When monoclinic hafnium titanium oxide HfTi3O8 (C2/m, no. 12) (+3% uniaxial strain along [010]) is calculated with GFN1-xTB (tight binding), the calculated E_gap is 1.36 eV.
When wurtzite AlP is calculated with GW (G0W0 from PBE), the calculated E_gap is 2.76 eV. Experimentally, AlP (F-43m) has a band gap of 2.45 eV (300 K).
We ran revTPSS on tetragonal magnesium cadmium zinc oxide Mg2CdZnO4 (P4/mmm, no. 123) (-3% biaxial strain in the (001) plane) (remark: doubtful: so small a gap may close between the k-points) and found that its calculated E_gap is 0.05 eV.
We ran HSE06@PBE on monoclinic Ge3SSeTe (Cm, no. 8) (+2.4% uniaxial strain along [001], other dimensions held) and found that its calculated E_gap is 0.40 eV.